r2SCAN+rVV10 run on zero-bias MIM junction of FE Hf0.5Zr0.5O2(111) (Pca2_1) with Ru(0001) on both sides, 6 cation planes thick, ordered alloy, hcp Ru strained to fit the film, abrupt single-domain model, polarization counted from cubic fluorite, polarized from bottom to top, with one O vacancy just above cation plane 5 from the bottom (by its place in the cubic fluorite), on a site that is threefold in the bulk, one per 45 Å², neutral cell (remark: not checked against measurements) finished: relaxed vacancy–Zr nearest-neighbor distance = 2.06 Å, relaxed vacancy–O nearest-neighbor distance = 2.04 Å, relaxed vacancy–Hf nearest-neighbor distance = 2.27 Å